Simulation summary

| compound | symmetry | system | functional | remark | result |
|---|---|---|---|---|---|
| ordered Ga0.5Al0.5Sb | No. 160 | Al interstitial (Al_i) | r2SCAN+rVV10 with HSE06 band edges | further charges may be stable | donor level (+1/0) above E_v 1.04 eV; donor level (+1/0) below E_c 0.01 eV |
| Cs2Te2 | No. 55 | F at the Te position (F_Te) | DD-RSH-CAM | - | donor level (+1/0) above E_v 0.78 eV; donor level (+1/0) below E_c 1.64 eV; acceptor level (0/-1) above E_v 0.88 eV; acceptor level (0/-1) below E_c 1.54 eV |